Crystal; Space group; Functional; Result
Sr2PdC3; #156; r2SCAN meta-GGA; "highest Γ-point phonon frequency without LO–TO splitting 1417 cm-1; lowest optical phonon frequency 31 cm-1; RMS phonon frequency 683 cm-1"
YGaGeO5; #55; an optimally tuned hybrid (PBE-based); "tuned fraction of short-range exact exchange 28.2 %; spread of the Wannier function used for tuning 0.91 Å²"